First-principles data

1. amorphous In-Zn-O with In:Zn = 1:3, In atom (with a share of the trapped electrons; neighbours O at 2.13, 2.20, 2.22 and 2.29 Å; nearest metal In at 2.85 Å; 2.49 Å from the defect) at interstitial H (charge -1; as a hydroxyl; nearest metals Zn at 2.5 Å, In at 2.5 Å, Zn at 2.6 Å, In at 2.7 Å and Zn at 2.7 Å): r2SCAN (remark: not checked against measurements; a learned potential made the glass; it may ionize in a larger cell; metals trap two of the electrons, and in HSE06 such forms are almost never as stable as charge +1; without the cell's charged background, about 0.2 eV higher per unit of positive charge; with the core hole its sign may differ) initial-state contribution to the In 1s binding energy shift from the average over In atoms in the defect-free film 0.23 eV, ΔE_B(In 1s, initial state) with respect to the same site in the defect-free cell 0.25 eV
2. amorphous In-Ga-Zn oxide (In:Ga:Zn = 3:1:1), In atom (bonded to 6 O; 3.90 Å from the defect) at interstitial H (charge -1; as a hydroxyl; nearest metals Ga at 2.4 Å, Zn at 2.5 Å, In at 2.6 Å, In at 2.8 Å and In at 2.9 Å): r2SCAN (remark: not checked against measurements; a learned potential made the glass; it may ionize in a larger cell; metals trap two of the electrons, and in HSE06 such forms are almost never as stable as charge +1; includes a lasting rearrangement of the glass; without the cell's charged background, about 0.2 eV higher per unit of positive charge; with the core hole its sign may differ) initial-state contribution to the In 1s binding energy shift from the average over In atoms in the defect-free film 0.03 eV, ΔE_B(In 1s, initial state) with respect to the same site in the defect-free cell -0.04 eV
3. amorphous In-Ga-Zn oxide (In:Ga:Zn = 1:4:1), In atom (bonded to 5 O; to 4 O without the defect; 3.35 Å from the defect) at an O vacancy with one H 3.1 Å away (charge -1; as H on metal; the missing O was bonded to 3 Ga; the metals nearest to the vacant site are Ga at 1.6 Å, Ga at 2.3 Å, Ga at 2.6 Å, Ga at 3.0 Å and Zn at 3.2 Å): r2SCAN (remark: not checked against measurements; a learned potential made the glass; it may ionize in a larger cell; metals trap two of the electrons, and in HSE06 such forms are almost never as stable as charge +1; includes a lasting rearrangement of the glass; without the cell's charged background, about 0.2 eV higher per unit of positive charge; with the core hole its sign may differ) initial-state contribution to the In 1s binding energy shift from the average over In atoms in the defect-free film 0.16 eV, ΔE_B(In 1s, initial state) with respect to the same site in the defect-free cell -0.25 eV
4. a-InGaZnO (In:Ga:Zn = 2:1:3), In atom (bonded to 5 O; 3.95 Å from the defect) at an O vacancy (charge +2; the missing O was bonded to 3 In and 1 Zn; nearest metals In at 2.3 Å, In at 2.3 Å, In at 2.4 Å, Zn at 2.8 Å and Zn at 3.3 Å): r2SCAN (remark: not checked against measurements; a learned potential made the glass; without the cell's charged background, about 0.2 eV higher per unit of positive charge; with the core hole its sign may differ) initial-state contribution to the In 1s binding energy shift from the average over In atoms in the defect-free film 0.39 eV, ΔE_B(In 1s, initial state) with respect to the same site in the defect-free cell 0.14 eV
5. amorphous In-Ga-O with In:Ga = 3:1, In atom (bonded to 5 O; 3.79 Å from the defect) at interstitial H (charge +1; as a hydroxyl; nearest metals Ga at 2.4 Å, In at 2.6 Å, In at 2.7 Å, In at 2.9 Å and In at 3.1 Å): r2SCAN (remark: not checked against measurements; a learned potential made the glass; without the cell's charged background, about 0.2 eV higher per unit of positive charge; with the core hole its sign may differ) initial-state contribution to the In 1s binding energy shift from the average over In atoms in the defect-free film -0.36 eV, ΔE_B(In 1s, initial state) with respect to the same site in the defect-free cell 0.01 eV
6. a-InGaZnO4 (cooling rate 3 K/ps), In atom (neighbours O at 2.04, 2.05, 2.09, 2.17 and 2.24 Å; nearest metal Ga at 3.06 Å; 2.64 Å from the defect) at interstitial H (charge +1; as a hydroxyl; nearest metals Ga at 2.4 Å, Zn at 2.5 Å, In at 2.6 Å, In at 3.1 Å and Zn at 3.1 Å): r2SCAN (remark: not checked against measurements; a learned potential made the glass; without the cell's charged background, about 0.2 eV higher per unit of positive charge; with the core hole its sign may differ) initial-state contribution to the In 1s binding energy shift from the average over In atoms in the defect-free film -0.09 eV, ΔE_B(In 1s, initial state) with respect to the same site in the defect-free cell 0.43 eV
7. amorphous In-Ga-Zn oxide (In:Ga:Zn = 3:2:1), In atom (bonded to 6 O; 2.82 Å from the defect) at interstitial H (charge -1; as H on metal; nearest metals In at 1.9 Å, In at 2.2 Å, In at 2.7 Å, In at 2.8 Å and Ga at 2.9 Å): r2SCAN (remark: not checked against measurements; a learned potential made the glass; usually not the lowest form at this charge; without the cell's charged background, about 0.2 eV higher per unit of positive charge; with the core hole its sign may differ) initial-state contribution to the In 1s binding energy shift from the average over In atoms in the defect-free film -0.23 eV, ΔE_B(In 1s, initial state) with respect to the same site in the defect-free cell 0.00 eV
8. a-InGaZnO (In:Ga:Zn = 2:3:1), In atom (bonded to 5 O; 4.00 Å from the defect) at interstitial H (charge -1; as H on metal; nearest metals Ga at 1.9 Å, Ga at 2.0 Å, In at 2.0 Å, Zn at 2.6 Å and In at 3.3 Å): r2SCAN (remark: not checked against measurements; a learned potential made the glass; usually not the lowest form at this charge; without the cell's charged background, about 0.2 eV higher per unit of positive charge; with the core hole its sign may differ) initial-state contribution to the In 1s binding energy shift from the average over In atoms in the defect-free film -0.12 eV, ΔE_B(In 1s, initial state) with respect to the same site in the defect-free cell -0.04 eV
9. a-InGaZnO (In:Ga:Zn = 1:1:4), In atom (bonded to 6 O; 3.74 Å from the defect) at interstitial H (charge +1; as a hydroxyl; nearest metals Zn at 2.4 Å, Zn at 2.5 Å, Zn at 2.5 Å, Zn at 2.7 Å and In at 3.2 Å): r2SCAN (remark: not checked against measurements; a learned potential made the glass; without the cell's charged background, about 0.2 eV higher per unit of positive charge; with the core hole its sign may differ) initial-state contribution to the In 1s binding energy shift from the average over In atoms in the defect-free film -0.09 eV, ΔE_B(In 1s, initial state) with respect to the same site in the defect-free cell 0.01 eV
10. amorphous In-Zn oxide (In:Zn = 1:2), In atom (bonded to 5 O; 3.68 Å from the defect) at an O vacancy holding one H (charge +1; as H on metal; the missing O was bonded to 3 Zn; nearest metals Zn at 1.7 Å, Zn at 1.8 Å, Zn at 2.7 Å, Zn at 2.9 Å and Zn at 3.2 Å): r2SCAN (remark: not checked against measurements; a learned potential made the glass; without the cell's charged background, about 0.2 eV higher per unit of positive charge; with the core hole its sign may differ) initial-state contribution to the In 1s binding energy shift from the average over In atoms in the defect-free film -0.27 eV, ΔE_B(In 1s, initial state) with respect to the same site in the defect-free cell -0.20 eV
11. amorphous In-Ga-Zn oxide (In:Ga:Zn = 5:1:3), In atom (bonded to 6 O; 3.52 Å from the defect) at an O vacancy holding one H (charge -1; as H on metal; the missing O was bonded to 2 In and 2 Zn; nearest metals In at 1.6 Å, In at 2.0 Å, Zn at 2.1 Å, Zn at 3.2 Å and Zn at 3.5 Å): r2SCAN (remark: not checked against measurements; a learned potential made the glass; metals trap two of the electrons, and in HSE06 such forms are almost never as stable as charge +1; without the cell's charged background, about 0.2 eV higher per unit of positive charge; with the core hole its sign may differ) initial-state contribution to the In 1s binding energy shift from the average over In atoms in the defect-free film -0.38 eV, ΔE_B(In 1s, initial state) with respect to the same site in the defect-free cell -0.07 eV
12. a-InGaZnO (In:Ga:Zn = 10:1:1), In atom (bonded to 6 O; 2.76 Å from the defect) at interstitial H (charge -1; as a hydroxyl; nearest metals In at 2.7 Å, In at 2.8 Å, Zn at 2.9 Å, In at 3.2 Å and In at 3.3 Å): r2SCAN (remark: not checked against measurements; a learned potential made the glass; it may ionize in a larger cell; metals trap two of the electrons, and in HSE06 such forms are almost never as stable as charge +1; without the cell's charged background, about 0.2 eV higher per unit of positive charge; with the core hole its sign may differ) initial-state contribution to the In 1s binding energy shift from the average over In atoms in the defect-free film -0.05 eV, ΔE_B(In 1s, initial state) with respect to the same site in the defect-free cell 0.28 eV
13. amorphous-phase In2O3, In atom (bonded to 5 O; to 6 O without the defect; 2.64 Å from the defect) at an O vacancy (charge +2; the missing O was bonded to 3 In; nearest metals In at 2.2 Å, In at 2.4 Å, In at 2.6 Å, In at 3.0 Å and In at 3.4 Å): r2SCAN (remark: not checked against measurements; a learned potential made the glass; without the cell's charged background, about 0.2 eV higher per unit of positive charge; with the core hole its sign may differ) initial-state contribution to the In 1s binding energy shift from the average over In atoms in the defect-free film -0.19 eV, ΔE_B(In 1s, initial state) with respect to the same site in the defect-free cell -0.11 eV
14. amorphous In-Ga-Zn oxide (In:Ga:Zn = 3:1:2), In atom (with a share of the trapped electrons; neighbours O at 2.15, 2.21, 2.24, 2.28 and 2.40 Å; nearest metal In at 2.78 Å; 2.86 Å from the defect) at interstitial H (charge -1; as a hydroxyl; nearest metals Ga at 2.3 Å, Zn at 2.5 Å, In at 2.6 Å, In at 2.8 Å and Zn at 2.8 Å): r2SCAN (remark: not checked against measurements; a learned potential made the glass; it may ionize in a larger cell; metals trap two of the electrons, and in HSE06 such forms are almost never as stable as charge +1; without the cell's charged background, about 0.2 eV higher per unit of positive charge; with the core hole its sign may differ) initial-state contribution to the In 1s binding energy shift from the average over In atoms in the defect-free film 0.10 eV, ΔE_B(In 1s, initial state) with respect to the same site in the defect-free cell -0.30 eV
15. a-InGaZnO (In:Ga:Zn = 1:1:2), In atom (bonded to 6 O; 3.72 Å from the defect) at an O vacancy holding two H (charge 0; as two H on metals; the missing O was bonded to 1 In, 1 Ga and 2 Zn; nearest metals In at 2.1 Å, Zn at 2.1 Å, Zn at 2.1 Å, Ga at 2.5 Å and Zn at 3.4 Å): r2SCAN (remark: not checked against measurements; a learned potential made the glass; with the core hole its sign may differ) initial-state contribution to the In 1s binding energy shift from the average over In atoms in the defect-free film -0.14 eV, ΔE_B(In 1s, initial state) with respect to the same site in the defect-free cell 0.01 eV
16. a-InGaZnO (In:Ga:Zn = 4:1:1), In atom (bonded to 6 O; 3.08 Å from the defect) at an O vacancy (charge +2; the missing O was bonded to 2 In and 1 Zn; nearest metals Zn at 1.9 Å, In at 1.9 Å, In at 2.3 Å, In at 3.1 Å and In at 3.2 Å): r2SCAN (remark: not checked against measurements; a learned potential made the glass; without the cell's charged background, about 0.2 eV higher per unit of positive charge; with the core hole its sign may differ) initial-state contribution to the In 1s binding energy shift from the average over In atoms in the defect-free film 0.34 eV, ΔE_B(In 1s, initial state) with respect to the same site in the defect-free cell 0.14 eV
17. amorphous In-Ga-O with In:Ga = 1:1, In atom (bonded to 6 O; 3.88 Å from the defect) at interstitial H (charge -1; as H on metal; nearest metals Ga at 1.5 Å, In at 2.0 Å, In at 2.8 Å, Ga at 3.1 Å and In at 3.5 Å): r2SCAN (remark: not checked against measurements; a learned potential made the glass; usually not the lowest form at this charge; without the cell's charged background, about 0.2 eV higher per unit of positive charge; with the core hole its sign may differ) initial-state contribution to the In 1s binding energy shift from the average over In atoms in the defect-free film -0.03 eV, ΔE_B(In 1s, initial state) with respect to the same site in the defect-free cell 0.00 eV
18. amorphous In-Ga-Zn oxide (In:Ga:Zn = 5:1:6), In atom (neighbours O at 2.00, 2.04, 2.06 and 2.18 Å; nearest metal In at 3.30 Å; 2.56 Å from the defect) at interstitial H (charge +1; as a hydroxyl; nearest metals Zn at 2.4 Å, Zn at 2.4 Å, In at 2.6 Å, Ga at 2.7 Å and In at 2.9 Å): r2SCAN (remark: not checked against measurements; a learned potential made the glass; without the cell's charged background, about 0.2 eV higher per unit of positive charge; with the core hole its sign may differ) initial-state contribution to the In 1s binding energy shift from the average over In atoms in the defect-free film 0.46 eV, ΔE_B(In 1s, initial state) with respect to the same site in the defect-free cell 0.55 eV
19. amorphous In-Zn oxide (In:Zn = 5:1), In atom (bonded to 5 O; 2.83 Å from the defect) at interstitial H (charge +1; as a hydroxyl; nearest metals Zn at 2.4 Å, In at 2.6 Å, Zn at 2.7 Å, In at 2.7 Å and In at 2.8 Å): r2SCAN (remark: not checked against measurements; a learned potential made the glass; without the cell's charged background, about 0.2 eV higher per unit of positive charge; with the core hole its sign may differ) initial-state contribution to the In 1s binding energy shift from the average over In atoms in the defect-free film 0.44 eV, ΔE_B(In 1s, initial state) with respect to the same site in the defect-free cell 0.03 eV
20. amorphous In-Zn-O with In:Zn = 2:1, In atom (with a share of the trapped electrons; neighbours O at 2.13, 2.15, 2.25 and 2.25 Å; nearest metal In at 2.81 Å; 1.94 Å from the defect) at an O vacancy holding one H (charge -1; as H on metal; the missing O was bonded to 3 In and 1 Zn; nearest metals In at 1.9 Å, In at 2.1 Å, In at 2.6 Å, Zn at 2.7 Å and In at 2.9 Å): r2SCAN (remark: not checked against measurements; a learned potential made the glass; it may ionize in a larger cell; metals trap two of the electrons, and in HSE06 such forms are almost never as stable as charge +1; without the cell's charged background, about 0.2 eV higher per unit of positive charge; with the core hole its sign may differ) initial-state contribution to the In 1s binding energy shift from the average over In atoms in the defect-free film 0.48 eV, ΔE_B(In 1s, initial state) with respect to the same site in the defect-free cell 0.23 eV
21. amorphous In-Zn oxide (In:Zn = 1:1), In atom (bonded to 5 O; to 6 O without the defect; 2.68 Å from the defect) at an O vacancy (charge +2; the missing O was bonded to 4 In; nearest metals In at 1.7 Å, In at 2.5 Å, In at 2.7 Å, In at 2.7 Å and Zn at 3.5 Å): r2SCAN (remark: not checked against measurements; a learned potential made the glass; the structure isn't a minimum in HSE06; without the cell's charged background, about 0.2 eV higher per unit of positive charge; with the core hole its sign may differ) initial-state contribution to the In 1s binding energy shift from the average over In atoms in the defect-free film 0.46 eV, ΔE_B(In 1s, initial state) with respect to the same site in the defect-free cell 0.37 eV
22. amorphous In-Ga-O with In:Ga = 1:2, In atom (bonded to 6 O; 3.63 Å from the defect) at an O vacancy (charge +2; the missing O was bonded to 2 In and 2 Ga; nearest metals Ga at 2.3 Å, In at 2.4 Å, Ga at 2.4 Å, In at 2.4 Å and Ga at 3.3 Å): r2SCAN (remark: not checked against measurements; a learned potential made the glass; without the cell's charged background, about 0.2 eV higher per unit of positive charge; with the core hole its sign may differ) initial-state contribution to the In 1s binding energy shift from the average over In atoms in the defect-free film 0.24 eV, ΔE_B(In 1s, initial state) with respect to the same site in the defect-free cell 0.05 eV
23. amorphous In-Ga-Zn oxide (In:Ga:Zn = 2:1:1), In atom (bonded to 4 O; 3.14 Å from the defect) at interstitial H (charge -1; as a hydroxyl; nearest metals Zn at 2.6 Å, In at 2.7 Å, In at 3.0 Å, In at 3.1 Å and In at 3.1 Å): r2SCAN (remark: not checked against measurements; a learned potential made the glass; metals trap two of the electrons, and in HSE06 such forms are almost never as stable as charge +1; includes a lasting rearrangement of the glass; without the cell's charged background, about 0.2 eV higher per unit of positive charge; with the core hole its sign may differ) initial-state contribution to the In 1s binding energy shift from the average over In atoms in the defect-free film 0.47 eV, ΔE_B(In 1s, initial state) with respect to the same site in the defect-free cell 0.02 eV
24. amorphous In-Ga oxide (In:Ga = 2:1), In atom (bonded to 6 O; 2.71 Å from the defect) at interstitial H (charge -1; as a hydroxyl; nearest metals Ga at 2.4 Å, In at 2.5 Å, In at 2.7 Å, In at 2.9 Å and In at 3.0 Å): r2SCAN (remark: not checked against measurements; a learned potential made the glass; the structure isn't a minimum in HSE06; it may ionize in a larger cell; metals trap two of the electrons, and in HSE06 such forms are almost never as stable as charge +1; without the cell's charged background, about 0.2 eV higher per unit of positive charge; with the core hole its sign may differ) initial-state contribution to the In 1s binding energy shift from the average over In atoms in the defect-free film -0.29 eV, ΔE_B(In 1s, initial state) with respect to the same site in the defect-free cell -0.36 eV